crystal	case	method	remark	result
gas-phase fragmentation of SnF2(OH)2⁺ to F⁺ and neutral SnF(OH)2	-	ωB97M-V//ωB97X-D3(BJ)	not checked against measurements	dissociation energy at 0 K 10.50 eV
reaction HfF4(CO)(g) → HfF3(CO)(g) + F(g)	-	r2SCAN-D4//ωB97X-D3(BJ)	not checked against measurements	bond dissociation energy at 0 K 6.33 eV
GaN	V_Ga-As_N, charge -2, spin 1/2, about Cs symmetry, nucleus: Ga with 3 N at 1.95 to 1.97 Å and 1 As at 2.36 Å, 2.36 Å from the atom with the most spin, mean of 2 alike	PBEsol on HSE06 geometries	-	quadrupole coupling eQVzz/h of ⁶⁹Ga 11.9 MHz; net spin on the atom (in its Voronoi cell) 0.048 electrons
peroxide defect formed by hole self-trapping (charge state +2) in a-InGaZnO4 (cooling rate 3 K/ps)	within a few Å of a VBM O site (initial bond lengths: O–Ga 1.80 Å, O–Zn 1.91 and 1.98 Å), EF = E_CBM, vs. defect-free film	DFT-HSE06	a learned potential made the glass; not checked against measurements, and a related check on crystals missed; one site in one model	formation energy (charge +2) 3.75 eV
ZnO	N_O center, charge +1, spin 1, about C1 symmetry, nucleus: Zn with 3 O at 1.93 to 1.96 Å and 1 N at 2.01 Å, 2.01 Å from the atom with the most spin, mean of 2 alike	DD-PBE0 on HSE06 geometries	this charge is never the stable one	net spin on the atom (in its Voronoi cell) 0.033 electrons
indium adatom on ruthenium (0001)	-	r2SCAN+rVV10	-	distance to the nearest Ru atom (at its lowest site) 2.73 Å; height above the clean surface's outermost atom (at its lowest site) 2.20 Å; Bader charge (at its lowest site) 0.37 e; magnitude of its Hirshfeld spin moment (at its lowest site) 0.00 μB
interstitial O at the MoSi2(110)/TaN(0001) coincidence interface (tetragonal MoSi2, Ta-terminated WC-type TaN)	1 solute per 0.71 nm², 4:9 surface unit cell match, twist angle 0.1°, TaN strain 2.8% and 2.5%	DFT-r2SCAN	not checked against measurements; an idealized interface, with no sites tried inside the TaN	segregation energy from an interstitial site in bulk MoSi2 (negative if bound) (most stable site) -4.41 eV
silylated SiO2 (α-cristobalite, (101) face) with 2.4 –OSi(CH₃)₃ and 2.4 residual OH per nm²	C atom (bonded to 3 H and In; one of 3 alike) of intact adsorbed InMe3, adsorption density 0.61 nm⁻²	HSE06 ΔSCF on r2SCAN+rVV10 geometries	not checked against measurements; one of several forms of this termination	core-level C 1s binding-energy shift (relative to C bonded to 3 H and In in gaseous InMe3) -1.46 eV